First-principles data

| Compound | Symmetry | Case | Theory | Result |
|---|---|---|---|---|
| LiPdAlF6 | P-31c | - | r2SCAN meta-GGA | root-mean-square displacement of Li along one axis at 298 K 0.115 angstrom; root-mean-square displacement of Pd along one axis at 298 K 0.073 angstrom; root-mean-square displacement of Al along one axis at 298 K 0.075 angstrom; root-mean-square displacement of F along one axis at 298 K 0.097 angstrom |
| Sc2Se2S | Immm | - | r2SCAN meta-GGA | static εr 20.9 |
| PbTi3O7 | P2_1/m | - | r2SCAN meta-GGA | root mean square displacement (RMSD) of O along the crystallographic a axis at 298 K 0.080 angstrom; rms vibrational amplitude of O in the b direction at 298 K 0.084 angstrom; rms displacement of O along c at 298 K 0.079 angstrom |
| Ti5Sn3 | P63/mcm | - | r2SCAN meta-GGA | average frequency weighted by the Ti partial VDOS 205 cm⁻¹; average frequency weighted by the Sn partial VDOS 146 cm⁻¹ |
| MgZrN2 | I4_1/amd | - | r2SCAN meta-GGA | root-mean-square displacement of Mg along one axis at 0 K 0.052 angstrom; root-mean-square displacement of Zr along one axis at 0 K 0.033 angstrom; root-mean-square displacement of N along one axis at 0 K 0.052 angstrom |
| Mg2V3O8 | C2/m | 300 K | r2SCAN+U | ω at 50% κph accumulation (100 nm grains) 102 cm⁻¹; ω at 90% κph accumulation (100 nm grains) 264 cm⁻¹ |
| GaH2(BH4) | C2/c | - | r2SCAN+rVV10 and r2SCAN | frequency of the most intense IR-active phonon 2185 cm⁻¹; integrated intensity of the strongest infrared absorption band 667 km/mol; total integrated IR intensity 3824 km/mol; max. polar LO freq. 2531 cm⁻¹ |
| MgTa2S4 | Imm2 | - | HSE06 + SOC | undoped conductivity σ divided by scattering time τ at 300 K 0.00017 ×10¹⁸ per Ω m s; undoped conductivity σ divided by scattering time τ at 600 K 0.054 ×10¹⁸ per Ω m s; undoped conductivity σ divided by scattering time τ at 900 K 0.50 ×10¹⁸ per Ω m s |